Computed values

r2SCAN+rVV10 run on Ru(0001) on Li3PO4(010) (lithiophosphate structure) finished: interface spacing = 2.38 Å
r2SCAN+rVV10 run on LaScO3(010) (orthorhombic perovskite type) covered by TiN(001) finished: interface spacing = 2.15 Å
r2SCAN+rVV10 run on PbO(001) (litharge type) covered by Ag(001) finished: interface spacing = 2.76 Å
r2SCAN+rVV10 run on LiNbO3(11−20) (lithium niobate type) covered by Ir(001) finished: interface spacing = 1.51 Å
r2SCAN+rVV10 run on Ta2O5(111) (B-type pentoxide type) covered by Cu(111) finished: interface spacing = 1.67 Å
r2SCAN+rVV10 run on Sc2O3(110) (bixbyite type) covered by Os(0001) finished: interface spacing = 1.83 Å
r2SCAN+rVV10 run on Li-terminated LiAlO2(101) (γ-LiAlO2 type) covered by AgMg(110) finished: interface spacing = 1.94 Å
r2SCAN+rVV10 run on NaF(001) (rock salt type) covered by Ga(010) finished: interface spacing = 3.38 Å
r2SCAN+rVV10 run on Fe(110) on ZrO2(101) (tetragonal zirconia structure) finished: interface spacing = 1.51 Å
r2SCAN+rVV10 run on KBr(110) (rock salt type) covered by NiAl(110) finished: interface spacing = 3.05 Å
r2SCAN+rVV10 run on Sb(0001) on NaTaO3(010) (orthorhombic perovskite structure) finished: interface spacing = 2.49 Å
r2SCAN+rVV10 run on BaWO4(101) (scheelite type) covered by Fe(110) finished: interface spacing = 2.35 Å
r2SCAN+rVV10 run on TiO2-terminated BaTiO3(001) (cubic perovskite type) covered by Pb(001) finished: interface spacing = 2.68 Å
r2SCAN+rVV10 run on HfGeO4(001) (scheelite type) covered by Cu(111) finished: interface spacing = 2.10 Å
r2SCAN+rVV10 run on Os(0001) on HfO2(100) (polar orthorhombic hafnia structure) finished: interface spacing = 1.84 Å
r2SCAN+rVV10 run on ZrO2(110) (polar orthorhombic hafnia structure) covered by Pt(111) finished: interface spacing = 2.12 Å
r2SCAN+rVV10 run on TiO2(101) (anatase structure) covered by Ga(010) finished: interface spacing = 1.96 Å
r2SCAN+rVV10 run on Pt(111) on CeO2(111) (fluorite structure) finished: interface spacing = 2.05 Å
r2SCAN+rVV10 run on In2O3(01−12) (corundum structure) covered by In(101) finished: interface spacing = 2.25 Å
r2SCAN+rVV10 run on Pd(001) on Ti-ended PbTiO3(100) (tetragonal perovskite structure) finished: interface spacing = 2.07 Å
r2SCAN+rVV10 run on Y2SiO5(001) (X2 oxyorthosilicate type) covered by Cr(110) finished: interface spacing = 1.26 Å
r2SCAN+rVV10 run on HfO2(001) (baddeleyite structure) covered by Ni(111) finished: interface spacing = 1.43 Å
r2SCAN+rVV10 run on Sc2Si2O7(111) (thortveitite type) covered by Mo(110) finished: interface spacing = 1.52 Å
r2SCAN+rVV10 run on Al2O3(01−12) (corundum structure) covered by Ir(001) finished: interface spacing = 2.05 Å